{"compound": "Pd3Se4 (0 0 1)", "space_group": "C2/m, No. 12", "system": "slab thickness = 11.1 Å", "method": "DFT (r2SCAN)", "work function [eV]": 5.43}
{"compound": "Al2Cu", "space_group": "P21/m", "system": "(010) surface, 9.7 Å film", "method": "hybrid DFT (HSE06)", "remark": "doubtful: it includes the strain energy of another functional's geometry", "surface energy [J/m²]": 0.97}
{"compound": "Nb2TiVS5O3", "space_group": "Cm, No. 8", "method": "SCAN", "net magnetic moment [μB per atom]": 0.18}
{"compound": "zirconium monosulfide", "system": "(100) film, ~9 Å thick, outermost S replaced by Te", "method": "AM05", "density of states within about 0.2 eV of the Fermi level [states/eV per atom]": 0.756}
{"compound": "Co3Pd", "system": "(0001) film, about 8 Å thick", "method": "hybrid DFT (HSE06)", "density of states within about 0.2 eV of the Fermi level [states/eV per atom]": 0.291, "spin polarisation near the Fermi level [%]": -20.25, "largest spin moment on one atom [μB]": 2.278}
{"compound": "Ge2SbTe4 (1 1 0)", "space_group": "C2/m, No. 12", "system": "slab thickness = 7.8 Å", "method": "HSEsol", "calculated band gap [eV]": 0.00}
{"compound": "ScNi6P4", "space_group": "P-6m2", "system": "neutral H interstitial, 33-atom cell", "method": "DFT-PBEsol", "largest shift of a host atom [Å]": 0.153}
{"compound": "TaMoN", "space_group": "P4/nmm, No. 129", "system": "Na_Mo, substitution level 1/8", "method": "GAM", "density of states within about 0.4 eV of the Fermi level [states/eV per atom]": 0.351}
{"compound": "MnSn2O2Cl2", "space_group": "C2/m, No. 12", "system": "sheet, 1-layer slab", "method": "HSEsol", "remark": "not the ground state", "calculated band gap [eV]": 3.05}
{"compound": "Sn4Ge3Si5", "space_group": "Pm, No. 6", "system": "Pb_Sn (next to 2 Si and 2 Sn), substitution level 1/8", "method": "DFT (r2SCAN)", "lattice constant a [Å]": 7.255, "lattice constant b [Å]": 4.134, "lattice constant c [Å]": 10.22, "mean distance from the doped site to its 4 nearest neighbours [Å]": 2.699, "change in volume per atom [%]": 0.620}
{"compound": "Ag4CuS2 (0001)", "space_group": "R-3m, No. 166", "system": "slab thickness = 21.3 Å", "method": "PET-MAD-S 1.6 (machine-learned potential)", "surface energy [J/m²]": 0.16}
{"compound": "BaHOBr (0 1 0)", "space_group": "Pnma, No. 62", "system": "slab thickness = 4.3 Å", "method": "HLE17", "electron affinity [eV]": 2.34}
{"compound": "CdHg2ZnS4 (11-20)", "space_group": "P3m1, No. 156", "system": "slab thickness = 10.1 Å", "method": "hybrid DFT (HSE06)", "ionization potential [eV]": 6.30}
{"compound": "gallium tantalate (1 0 0)", "space_group": "C2/m, No. 12", "system": "slab thickness = 18.0 Å", "method": "hybrid DFT (HSE06)", "calculated smallest direct gap [eV]": 3.492}
{"compound": "NaBa2RuO6 (1 1 0)", "space_group": "Fm-3m, No. 225", "system": "slab thickness = 5.8 Å", "method": "hybrid DFT (HSE06)", "largest spin moment on one atom [μB]": 0.522}
{"compound": "BaPbI", "space_group": "R-3m, No. 166", "system": "sheet, 1-layer slab", "method": "r²SCAN+D3(BJ)", "mean distance to the nearest neighbour [Å]": 3.320, "height between the outermost atoms [Å]": 9.210, "lattice constant a [Å]": 4.940}
{"compound": "ZrFe6Ge6", "space_group": "P6/mmm, No. 191", "system": "neutral V_Ge (site 2 of 3), periodic cell with 39 atoms", "method": "DFT-PBEsol", "remark": "not the ground state", "mean outward shift of the defect site's first shell of neighbours [Å]": 0.001, "largest shift of a host atom [Å]": 0.115}
{"compound": "CsVAs2S7", "space_group": "C2, No. 5", "method": "DFT-PBEsol", "net magnetic moment [μB per atom]": 0.15}
{"compound": "LaPtGe2 (0 0 1)", "space_group": "Cmcm, No. 63", "system": "slab thickness = 6.6 Å", "method": "DFT (r2SCAN)", "mean distance to the nearest neighbour [Å]": 2.659, "distance between the film's outermost nuclei [Å]": 4.684, "shortest distance between two atoms [Å]": 2.449}
{"compound": "SrPd2P4 (1 0 0)", "space_group": "I4/mmm, No. 139", "system": "slab thickness = 13.8 Å", "method": "DFT (r2SCAN)", "density of states within about 0.2 eV of the Fermi level [states/eV per atom]": 0.089}
{"compound": "Ca2RhPt3", "space_group": "R-3m, No. 166", "system": "neutral V_Rh, 24-atom supercell, referenced to the pure elements", "method": "DFT (LDA)", "remark": "doubtful: it includes the strain energy of another functional's geometry", "formation energy [eV]": 1.91}
{"compound": "SrMg2Rh (0 0 1)", "space_group": "Cmcm, No. 63", "system": "slab thickness = 16.0 Å", "method": "hybrid DFT (HSE06)", "remark": "doubtful: it includes the strain energy of another functional's geometry", "surface energy [J/m²]": 0.72}
{"compound": "ordered AlP0.625As0.375", "space_group": "Pm, No. 6", "method": "hybrid DFT (HSE06)", "formation energy [eV per atom]": -0.69}
{"compound": "CdHg2STe2", "space_group": "Cm, No. 8", "system": "Mg_Cd, substitution level 1/6", "method": "DFT (r2SCAN)", "substitution energy [eV]": -1.30}